## rhombohedral Hf₂Ti₃Ir in R-3m
DFT-r2SCAN results
E_f: -0.5 eV/atom

## cubic Ba₂AuCu in Fm-3m
AM05 results
E_f: -0.2 eV/atom

## tetragonal Ca₂La₂Ru in P4/mmm
DFT-PBEsol results
E_f: -0.1 eV/atom

## TiAg2Zn in I4/mmm
rev-vdW-DF2 results
remark: doubtful: it includes the strain energy of another functional's geometry
E_f: 0.0 eV/atom

## AuBiW2O8 in P-1
rVV10 results
remark: doubtful: it includes the strain energy of another functional's geometry
E_f: -1.8 eV/atom

## rhombohedral thallium bismuth selenide in R3m
DFT-HSE06 results
E_f: -0.5 eV/atom

## LaGaSe2 in P21
AM05 results
E_f: -1.4 eV/atom

## tetragonal SrAg₂GeSi in I4mm
DFT-PBEsol results
E_f: -0.4 eV/atom